{"formula": "C14H8Mn2MoN12", "sg": "P-1", "xc": "r²SCAN+rVV10", "pressure derivative of the band gap [meV/GPa]": -180, "calculated dE_g/d ln V [eV]": 3.52, "calculated hydrostatic deformation potential of the lowest direct gap (dE/d ln V) [eV]": 3.52, "d(log moment)/d(log volume)": -0.01, "inverse volume compressibility [GPa]": 19.6}
{"formula": "MgZn2S3", "sg": "Cmc2_1, #36", "xc": "r²SCAN", "pressure derivative of the band gap [meV/GPa]": 69.0, "calculated dE_g/d ln V [eV]": -4.93, "calculated hydrostatic deformation potential of the lowest direct gap (dE/d ln V) [eV]": -4.93, "inverse volume compressibility [GPa]": 71.4}